We ran r²SCAN on ordered In₀.₅Al₀.₅P₀.₅As₀.₅ (Pmm2) (-2.4% biaxial strain in the (010) plane) and found that its volume per atom is 23.4 Å³/atom. We ran HSE on TiSi (P4/mmm) and found that its volume per atom is 14.3 Å³/atom. We ran MACE-MPA-0 (machine-learned potential) on GaMg₃ (I4/mmm) and found that its volume per atom is 21.0 Å³/atom. When ordered Cd₀.₈Hg₀.₂Se₀.₂Te₀.₈ (R3m) is calculated with WC, the volume per atom is 32.6 Å³/atom. When CdHg2SeTe2 (P3m1) is calculated with PET-OMat-S (machine-learned potential), the volume per atom is 34.7 Å³/atom. When RbO2Cl (Cmcm) is calculated with SevenNet-l3i5 (machine-learned potential) (remark: doubtful: it relaxed to a cell whose proportions differ from the given one's by over 8%), the volume per atom is 22.3 Å³/atom. We ran GGA-PBEsol on Ga₄InMgS₈ (F4̄3m) and found that its volume per atom is 19.8 Å³/atom. When Cs6B2AsP3 (P1) is calculated with r²SCAN, the volume per atom is 37.9 Å³/atom.